- Ba2SrIr3O12 (Cm): DFT (r2SCAN) N(EF) including spin-orbit coupling 0.25 per eV per atom
- ordered Ba3PdI1.5Cl0.5 (C2/m): r²SCAN+rVV10 N(EF) including spin-orbit coupling 0.47 per eV per atom
- Ba6RhSe2I3 (C2/m): r²SCAN+rVV10 N(EF) including spin-orbit coupling 0.46 per eV per atom
- Rb5IrO6 (C2/m): DFT (r2SCAN) N(EF) including spin-orbit coupling 0.28 per eV per atom